First-principles data

| Crystal | Symmetry | Case | Method | Remark | G0W0 ionization potential [eV] | G0W0 electron affinity of the most stable surface [eV] |
|---|---|---|---|---|---|---|
| Ga2AlS4 | P-3m1 | (0001) surface | band alignment in G0W0 (on r2SCAN's bands) | - | 8.65 | 5.67 |
| orthorhombic In5O5(OH)Cl4(010) slab | Cmc21, orthorhombic | - | band alignment in G0W0 (on r2SCAN's bands) | - | 9.20 | 5.21 |
| TlHo2(AsO4)3 | I41/a | (001) surface | band alignment in G0W0 (on r2SCAN's bands) | 4f levels left out | 9.43 | 5.38 |
| tetragonal cesium magnesium arsenide CsMgAs(001) slab | P4/nmm, tetragonal | - | band alignment in G0W0 (on r2SCAN's bands) | - | 2.33 | 0.01 |